Simulation summary

crystal	space group	system	method	calculated min. direct gap [eV]
MgGaSiN3	Cc, No. 9	ε_biax = -1% in the (001) plane	GLLB-SC	6.004
C16H4Cl4N4	P-1, No. 2	-	GW (G₀W₀@HSE06)	3.380
ordered AlTe0.5Se0.5	P-6m2, No. 187	in the Ga2TeSe lattice	HSEsol	1.699
PbSrHf2O6	P4/mmm, No. 123	pressurized to 6 GPa	PBEsol0	5.314